Computed values

1. Ba₂Pb₂Ti₃O₁₀ [Fmm2]: MPB, on r2SCAN with the gap of HSE06 minimum waveguide pitch (two guides, λ = 532 nm) 641 nm
2. BaPbTi₂O₆ [P3m1]: MPB, on r2SCAN with the gap of HSE06 minimum waveguide pitch (two guides, λ = 532 nm) 621 nm
3. Na₂LiCa₃Mg₃Sb₂AsTe₃ [P31m]: MPB, on r2SCAN with the gap of HSE06 minimum waveguide pitch (two guides, λ = 532 nm) 428 nm